When the band of the bend of OH bonded to Ga and Si (the lower in wavenumber of 2 such; one mode per cell) at the reacting site after the step O-SiH2(NHtBu)* + H2O → O-SiH2(OH)* + tBuNH2 (earlier: SiH2(NHtBu)2 binds at O-H and loses NHtBu as tBuNH2) on amorphous InGaZnO4 with 6.9 OH per nm² (1.2 nm² cell) is calculated with r²SCAN+rVV10 (remark: not checked against measurements; one small patch, and a learned potential made the glass; the product may have lower forms; less sure, as it couples to atoms that were held), the infrared intensity (per cell, field normal to the surface) is 0.9 km/mol.
We ran PBEsol on the band of the antisymmetric Ta-O stretch of OH bonded to Ta (mixed with the bend of OH bonded to Ta; one mode per cell) at the reacting site before the step Ta-O-H* + HfCl4 → Ta-O-HfCl3* + HCl (earlier: TaCl5 binds at O-H and loses Cl as HCl, then H2O replaces the grafted group's Cl with OH, releasing HCl (four times)) on α-cristobalite SiO₂(101) with a single-silanol density of 4.9 nm⁻² (1.6 nm² surface cell) (remark: not checked against measurements; rough, from few k-points) and found that its infrared intensity (per cell, summed over both in-plane directions) is 120 km/mol.
When the band of the Si-Si stretch of SiH bonded to two Cl and Si (mixed with the motion of the slab's own bonds; symmetric Si-Cl stretch of Cl bonded to Si; one mode per cell) at the reacting site after the step SiHCl3(g) → SiHCl2* + Cl* (at the two atoms of one dimer (bare Si and bare Si)) on Si(001)-(2×1) slab with the remaining surface sites passivated by chlorine (2.4 nm² surface cell) is calculated with PBEsol (remark: not checked against measurements; the product may have lower forms; less sure, as it couples to atoms that were held), the infrared intensity (per cell, field normal to the surface) is 1.7 km/mol.
We ran PBEsol on the band of the antisymmetric C-H stretch of CH3 bonded to C (2 modes per cell) at the reacting site after the step O-H* + Ru(EtCp)2 → O-Ru(EtCp)* + EtCpH on hydroxyl-covered (0001) face of alpha-Al₂O₃ with 15.3 bridged OH groups/nm² (1.4 nm² surface cell) (remark: not checked against measurements; the product may have lower forms; rough, from few k-points) and found that its infrared intensity (per cell, summed over both in-plane directions) is 28 km/mol.
We ran rev-vdW-DF2 on the band of the torsion of NH2 bonded to Si (mixed with the wag of NH2 bonded to Si; one mode per cell) at the reacting site after the step N-H* + HfCl4 → N-HfCl3* + HCl on NH₂/NH-terminated amorphous Si₃N₄ (4.3 NH₂/nm², 4.3 NH/nm²) (1.2 nm² surface cell) (remark: not checked against measurements; one small patch, and a learned potential made the glass; the product may have lower forms; less sure, as it couples to atoms that were held) and found that its infrared intensity (per cell, field normal to the surface) is 0.4 km/mol.
We ran r²SCAN+rVV10 on the band of the antisymmetric C-H stretch of CH3 bonded to Si (6 modes per cell) at the reacting site after the step O-H* + SiMe3(NMe2) → O-SiMe3* + HNMe2 on hydroxylated bixbyite Y₂O₃(111) slab carrying 3.1 bridge-bonded OH per nm² (1.9 nm² surface cell) (remark: not checked against measurements; the product may have lower forms) and found that its infrared intensity (per cell, field normal to the surface) is 30 km/mol.
We ran r²SCAN+rVV10 on the band of the symmetric W-F stretch of F bonded to Ru and W (one mode per cell) at the reacting site after the step WF5* → WF4* + F* (earlier: WF6 dissociates at its bond to F) on bare Ru(0001) surface (1.0 nm² surface cell) (remark: not checked against measurements; the product may have lower forms) and found that its infrared intensity (per cell, field normal to the surface) is 1.3 km/mol.
When the band of the bend of SiH bonded to three Ge (2 modes per cell) at the reacting site before the step Si-H* + SiMe3(NMe2) → Si-SiMe3* + HNMe2 on hydrogen-covered (100) face of Si₀.₅Ge₀.₅ (2×1 phase, one H bound to each dimer atom) (1.2 nm² surface cell) is calculated with PBEsol (remark: not checked against measurements; one random arrangement of the alloy), the infrared intensity (per cell, field normal to the surface) is 0.2 km/mol.
When the band of the Ge-O stretch of OH bonded to Ge (4 modes per cell) at the reacting site before the step O-H* + SiMe3(NMe2) → O-SiMe3* + HNMe2 on Ge(100)-(2×1), with one OH and one H on each dimer, and every OH on the same side of the row (1.3 nm² cell) is calculated with PBEsol (remark: not checked against measurements), the infrared intensity (per cell, field normal to the surface) is 95 km/mol.
We ran PBEsol on the band of the antisymmetric Hf-O stretch of OH bonded to two Hf (mixed with the symmetric Hf-O stretch of OH bonded to two Hf; bend of OH bonded to two Hf; 4 modes per cell) on hydroxylated monoclinic HfO₂(001) slab carrying 7.6 bridging OH groups per square nanometer (1.1 nm² surface cell) (remark: not checked against measurements; less sure, as it couples to atoms that were held; rough, from few k-points) and found that its infrared intensity (per cell, summed over both in-plane directions) is 570 km/mol.
We ran rev-vdW-DF2 on the band of the C-C stretch of CH bonded to two C and Pt (the 2nd highest in wavenumber of 3 such; one mode per cell) at the reacting site after the step Pt(MeCp)Me3 → C9H15Pt* + H* (Pt(MeCp)Me3 dissociates at a C-H bond of the ring's methyl) on bare Ir(111) (1.0 nm² cell) (remark: not checked against measurements; the product may have lower forms) and found that its infrared intensity (per cell, field normal to the surface) is 3.1 km/mol.